DFT results

| Crystal | Symmetry | System | Functional | Remark | Energy of formation [eV] |
|---|---|---|---|---|---|
| titanium copper germanide (Ti3Cu4Ge2) | P31m | neutral Cu antisite on the Ti site, 27 atoms per supercell, pure elements as reference | AM05 | doubtful: it includes the strain energy of another functional's geometry | 1.92 |
| sodium calcium chromium hydride (NaCaCrH6) | F-43m | neutral vacant Cr site, 36 atoms per supercell, pure elements as reference | hybrid DFT (HSE06) | doubtful: it includes the strain energy of another functional's geometry | 3.54 |
| Y-Pd-Ag compound Y5Pd2Ag | Fmmm | neutral vacant Y site (3-fold site), 32 atoms per supercell, pure elements as reference | DFT-PBEsol | - | 1.93 |
| Ag-Sn compound Ag6Sn5 | C2/c | neutral interstitial Ag, 44-atom simulation cell, Sn-rich chemical potentials | PET-MAD-S 1.6 (machine-learned potential) | - | -0.30 |